We ran the learned potential PET-MAD (on structures that it relaxed and DFT didn't) on tetragonal LuPaO₄ in P4/mmm, No. 123 (ion: Cu, by: interstitial) and found that its activation energy for interstitial copper hopping from a machine-learning force field is 2.14 eV and its MLIP copper interstitial migration energy for three-dimensional diffusion is 2.14 eV. We ran the learned potential PET-MAD (on structures that it relaxed and DFT didn't) on cubic perovskite SrGeO₃ (ion: Cu, by: interstitial) and found that its activation energy for interstitial copper hopping from a machine-learning force field is 1.45 eV and its MLIP copper interstitial migration energy for three-dimensional diffusion is 1.45 eV. When double perovskite Ba₂MgWO₆ (ion: Cu, by: interstitial) is calculated with the learned potential PET-MAD (on structures that it relaxed and DFT didn't), the activation energy for interstitial copper hopping from a machine-learning force field is 0.48 eV and the MLIP copper interstitial migration energy for three-dimensional diffusion is 0.48 eV.